First-principles data

formula  symmetry  method  result
Na2AgBi  Cmcm  r²SCAN shifted to the HSE06 gap+SOC  refractive index at 589 nm (along a) 3.31; refractive index at 589 nm (along b) 4.37; refractive index at 589 nm (along c) 3.36
RbAuH3  I4/mmm  r²SCAN shifted to the HSE06 gap  refractive index at 589 nm (across c) 2.45; refractive index at 589 nm (along c) 2.12
CsCO3  P21/c  r²SCAN shifted to the HSE06 gap  refractive index at 589 nm (at 15° from c) 1.54; refractive index at 589 nm (at 16° from a) 1.62; refractive index at 589 nm (along b) 1.62
PbSb2O6-type calcium metaantimonate  -  r²SCAN shifted to the HSE06 gap  refractive index at 589 nm (across c) 1.86; refractive index at 589 nm (along c) 1.79
Sr2BrClF2  P4mm  r²SCAN shifted to the HSE06 gap  refractive index at 589 nm (across c) 1.74; refractive index at 589 nm (along c) 1.71
Tl4V2O7 (thallium pyrovanadate)  P-3m1  r²SCAN shifted to the HSE06 gap  refractive index at 589 nm (across c) 2.46; refractive index at 589 nm (along c) 2.26
Na2YScS4  P2/m  r²SCAN shifted to the HSE06 gap  refractive index at 589 nm (perpendicular to the ab plane) 2.27; refractive index at 589 nm (along a) 2.44; refractive index at 589 nm (along b) 2.45
Ti2IBr3  Pmn21  r²SCAN+U+rVV10 shifted to the HSE06 gap  refractive index at 589 nm (along a) 2.14; refractive index at 589 nm (along b) 2.16; refractive index at 589 nm (along c) 2.02
Ca3ZnO4  Pmn21  r²SCAN shifted to the HSE06 gap  refractive index at 589 nm (along a) 1.84; refractive index at 589 nm (along b) 1.83; refractive index at 589 nm (along c) 1.81
RbGa(SeO3)(SeO4)  R-3m  r²SCAN shifted to the HSE06 gap  refractive index at 589 nm (across c) 1.76; refractive index at 589 nm (along c) 1.69
K3NaFe2O8  P-3m1  r²SCAN+U shifted to the HSE06 gap  refractive index at 589 nm (across c) 1.98; refractive index at 589 nm (along c) 2.06
CsNaPbO3  Cmcm  r²SCAN shifted to the HSE06 gap  refractive index at 589 nm (along a) 1.98; refractive index at 589 nm (along b) 2.00; refractive index at 589 nm (along c) 2.06